Simulation summary

Formula, Space group, Theory, Net magnetic moment [μB per atom]
Ba4InGa3, Pmm2, r2SCAN, 0.28
BaPuO2N, P4/mmm, r2SCAN, 0.00